| Compound | Space group | System | Method | Remark | Result |
|---|---|---|---|---|---|
| Bi1 In9 Sn2 | P4/mmm | neutral In_i center, 24-atom supercell, referenced to the pure elements | HSE06 | doubtful: it includes the strain energy of another functional's geometry | formation energy 1.28 eV |
| Na2AgPbCl6 | R3 | F substituting for Cl (site 2 of 2), 1 in 24 | r2SCAN+SOC | doubtful: it includes the strain energy of another functional's geometry | substitution energy -1.47 eV |
| Ge1 S4 Se4 Sn3 | - | N_S center (site 3 of 4) in a sheet, substituted fraction x = 1/12 | HSE06 | doubtful | work function 6.56 eV |
| Al1 Cu4 Ge3 Y2 | P-4m2 | In_Al center, substituted fraction x = 1/4 | r²SCAN | - | substitution energy 0.65 eV |
| As3 Ga4 In4 Sb5 | P1 | neutral Sb_Ga center (site 4 of 4), 32-atom supercell, referenced to the pure elements | r2SCAN+rVV10 | doubtful | formation energy 1.75 eV |
| Al3 In1 Pt4 Ta4 | P-43m | - | HSE06 | - | volume 18.6 Å³/atom |
| Cu1 P3 Si2 | Cm | - | vdW-DF-C09 | - | volume 18.1 Å³/atom |
| Fe7 Ga3 | C2/m | (110) surface plane, 10.5 Å slab | BEEF-vdW | - | magnetic moment 1.67 μB/atom |
| Ag1 Cu1 La2 | Pmc2_1 | - | BEEF-vdW | doubtful: it includes the strain energy of another functional's geometry | formation energy -0.21 eV/atom |
| YAP (YAlO3) | - | - | MN15 | - | computed widest gap near the Fermi level 9.191 eV; computed gap between filled and empty levels 9.191 eV |
| Mg1 Mn2 Se6 Zn3 | P-62m | - | PBEsol+DMFT | - | largest lasting moment of a d shell in the paramagnet 4.798 μB; largest instantaneous moment of a d shell 4.819 μB |
| Ba1 Cu1 Si1 | P2_13 | neutral Si_Cu center, 24-atom supercell, referenced to the pure elements | rev-vdW-DF2 | doubtful: it includes the strain energy of another functional's geometry | formation energy 0.01 eV |
| Ag2 Cd1 Ge1 Se1 Te3 | Cm | (010) surface plane, 8.8 Å slab | HSE06 | - | ionization potential 5.68 eV |
| NaLiZnSe2 | C2/m | (010) surface, 8.1 Å film | HISS | - | computed smallest direct gap 3.133 eV |
| Hf1 O3 Pb1 | P2_1/m | (010) surface plane, 8.6 Å slab | r²SCAN | - | electron affinity 2.08 eV |
| Co1 Hf2 Ni6 | C2/m | - | PBEsol+DMFT | - | largest lasting moment of a d shell in the paramagnet 0.377 μB; largest instantaneous moment of a d shell 1.463 μB; mass enhancement of the quasiparticles 1.498 |
| Al3 As1 N2 | P3m1 | - | r2SCAN+SOC | - | density of states within about 0.4 eV of the Fermi level 0.086 states/eV per atom |
| Al1 B5 N6 | C2 | (100) surface plane, 11.9 Å slab | HSE06 | - | mean distance to the nearest neighbour 1.553 Å; distance between the film's outermost nuclei 10.82 Å; shortest distance between two atoms 1.488 Å |
| Al2 Ga3 N2 Sb3 | Cm | - | LDA | - | formation energy -0.13 eV/atom |
| As2 In8 P5 Sb1 | Amm2 | neutral Sb_In center (site 2 of 4), 32-atom supercell, referenced to the pure elements | optB88-vdW | doubtful: it includes the strain energy of another functional's geometry | formation energy 1.51 eV |
| CaRhP | I41md | (110) surface, 10.2 Å film | MVS | - | work function 3.65 eV |
| ordered PbSe0.25Te0.75 | Cmmm | - | SevenNet-0 (machine-learned potential) | - | volume 34.1 Å³/atom |
| La2Pd4ZnAl3 | C222 | neutral La vacancy, 30-atom cell | HSE06 | - | density of states within about 0.4 eV of the Fermi level 0.529 states/eV per atom |
| As1 Cu5 Pt6 | Immm | (001) surface plane, 11.8 Å slab | r²SCAN | - | surface energy 2.07 J/m2 |